Calculated properties

| Compound | Space group | System | Method | Result |
|---|---|---|---|---|
| Mn2FeNi9 | P-3m1 | - | r2SCAN | bulk modulus 199 GPa |
| monoclinic Ti7LaO12 | Cc, no. 9 | - | r2SCAN+U | density 4.71 g/cm³ |
| orthorhombic WZnO3 | Fddd, no. 70 | - | r2SCAN+U | density 8.33 g/cm³; energy above competing phases 94 meV/atom |
| tetragonal Al2CoV | P4/mmm, no. 123 | (110)-oriented surface | r2SCAN | work function 4.47 eV |
| Sr2YMnO5 | P21/m | - | r2SCAN+U | formation energy -3.04 eV per atom |
| tetragonal MoCrYN4 | P4122, no. 91 | - | r2SCAN | volume 12.1 Å³ per atom |
| trigonal Al2MnTe4 | P-3m1, no. 164 | - | r2SCAN+rVV10 | net magnetic moment 0.00 μB per atom |
| monoclinic HfAuBiTe4 | Cc, no. 9 | - | r2SCAN+rVV10 | theoretical band gap 0.85 eV |
| orthorhombic Rh2Y3Ge | Cmcm, no. 63 | - | r2SCAN | volume 21.9 Å³ per atom |
| ThPt3 | Pm-3m | (221) surface | r2SCAN | surface energy 1.50 J/m² |
| triclinic RhZnLa2Se6 | P1, no. 1 | - | r2SCAN+rVV10 | density 6.46 g/cm³; energy above competing phases 53 meV/atom; cohesive energy 4.67 eV/atom; states at Fermi level 0.02 per eV per atom |
| BaB6O | P4/mmm | (111) surface | r2SCAN | surface energy 1.59 J/m² |
| Ti2RhCu2Ge2Si2 | P4/nmm | - | r2SCAN | volume 14.5 Å³ per atom |
| BiCu3SnS4 | Pbca | - | r2SCAN+rVV10 | theoretical band gap 0.35 eV |
| monoclinic Zn4PF5 | P21, no. 4 | - | r2SCAN+rVV10 | theoretical least direct gap 2.50 eV |
| zinc blende MgS | - | - | DD-RSH-CAM | theoretical excess of the least direct gap over the band gap by DD-RSH-CAM 0.00 eV |